Calculated properties

DFT (r2SCAN) run on orthorhombic calcium ferrate(IV), (1 0 0)-oriented surface, top layer 2 O, then Ca finished: E_vac − EF = 5.8 eV
PBE0 run on w-aluminium nitride, H–H complex (H_i–H_i) finished: transition level ε(+2/0) measured from the VBM = 2.68 eV, transition level ε(0/-2) measured from the VBM = 4.59 eV
DD-RSH-CAM run on zincblende gallium(III) arsenide (F-43m), Sn on the Ga site (remark: further charges may be stable) finished: transition level ε(+1/0) measured down from the CBM = 0.00 eV; vs expt.: GaAs (F-43m): defect level below the conduction band = 0.006 eV (for Sn, shallow donor)
hybrid DFT (HSE06) run on Sr5In2P6 (1 1 0) (Pbam), top layer a half layer of Sr, then In, from the bulk band edges finished: E_vac − E_CBM = 2.3 eV
r2SCAN with HSE06 band edges run on fluorite cerium(IV) oxide, Na at an interstitial site, growth conditions giving the lowest defect formation energy (remark: further charges may be stable) finished: energy of formation for net charge +1 with the electron chemical potential at the VBM = -1.46 eV
r2SCAN+rVV10 with HSE06 band edges run on In7AlP8 (F-43m), interstitial P finished: unpaired electron number in the q = +3 state = 0.00, unpaired electron number in the q = +2 state = 1, unpaired electron number in the q = +1 state = 0.00, unpaired electron number in the q = 0 state = 1, unpaired electron number in the q = -1 state = 0.00
r2SCAN with HSE06 band edges run on DyPS4 (I41/acd), Cl on S's site, site 32g at 0.09 0.11 0.0 (remark: further charges may be stable) finished: E_ZPL (hole capture, initial charge -1) = 1.81 eV, relaxation energy for hole capture in charge state -1 = 0.75 eV, avg. phonon energy (h⁺ capture at q = -1) = 29 meV, Huang–Rhys factor (lower bound) for hole capture in the -1 charge state = 26.2, classical activation barrier to radiationless hole capture at a centre of charge -1 = 0.37 eV, luminescence peak if a centre of charge -1 captures a hole radiatively = 1.06 eV
r2SCAN+rVV10 with HSE06 band edges run on 3R-molybdenum sulfoselenide, N on the Se site, growth conditions giving the lowest defect formation energy finished: energy of formation for net charge 0 with the electron chemical potential at the VBM = 1.48 eV, energy of formation for net charge -1 with the electron chemical potential at the VBM = 1.55 eV